Computed values

[PET-OMat-S (machine-learned potential)] B19 AuTi (Pmma, no. 51), (100) plane strained biaxially by -1% (remark: without LO-TO splitting): highest zone-center phonon frequency = 203 cm-1
[HSE06] ZnCu2Sc (Fm-3m, no. 225): volume = 15.0 Å³/atom
[PET-MAD-S 1.6 (machine-learned potential)] Ga2In2Ba (I4/mmm, no. 139) (remark: without LO-TO splitting): highest zone-center phonon frequency = 205 cm-1
[PBEsol] K2PbGeBr6 (R3), at 3 GPa: lowest optical phonon at the zone centre (negative if imaginary) = 26.37 cm⁻¹, mean electronic relative permittivity = 5.377, long-wavelength refractive index (mean over directions) = 2.319
[PBEsol] SnCoCl2F4 (P-1, no. 2): shear modulus (Hill average) = 18.00 GPa, Young's modulus (Hill average) = 43.76 GPa, highest zone-centre vibration of the computed cell = 464.0 cm⁻¹, largest spin moment on one atom = 2.552 μB, energy of mixing from CoSnF6 and CoSnCl6 in the R-3 structure = 46.00 meV/atom, Poisson's ratio (Hill average) = 0.216
[PBEsol] InAlPtBa (Cm, no. 8): highest zone-centre vibration of the computed cell = 303.6 cm⁻¹
[SevenNet-0 (machine-learned potential)] CdCaBaSb2 (Cmc21, no. 36): volume = 34.0 Å³/atom
[r²SCAN] L12 FePd3 (Pm-3m), at 10 GPa: lattice constant a = 3.800 Å, density = 11.35 g/cm³, mean distance to the nearest neighbour = 2.687 Å, shortest distance from Pd to its first shell of neighbours = 2.687 Å, longest distance from Pd to its first shell of neighbours = 2.687 Å, change in volume = -4.628 %; vs measured: FePd3 (cP4, L1_2 type, Pm-3m) at ambient pressure: a = 3.851 Å
[SG4] In3N2As (I-4m2): volume = 19.0 Å³/atom
[PET-OMat-S (machine-learned potential)] ordered Mg0.5Zn0.5SnSe2 (P-42m, no. 111) (remark: without LO-TO splitting): highest zone-center phonon frequency = 236 cm-1
[r²SCAN] Pt3Al (P-6m2): phonon-limited resistivity at 300 K = 6.2 μΩ cm
[r²SCAN] hexagonal CsMgCl3 (P63/mmc): lowest optical phonon at the zone centre (negative if imaginary) = 36.80 cm⁻¹, mean lattice thermal conductivity at 300 K = 1.730 W/(m K), lattice thermal conductivity across the c axis at 300 K = 0.546 W/(m K), lattice thermal conductivity along the c axis at 300 K = 4.097 W/(m K), mean lattice thermal conductivity at 300 K with a single isotope of each element = 1.781 W/(m K)